cubic CaMgNi4 (110) (space group F-43m, no. 216) | r2SCAN | work function: 3.55 eV
orthorhombic Mn2Pd3 (space group Cmmm, no. 65) | r2SCAN | magnetisation μ0M in r2SCAN: 0.00 T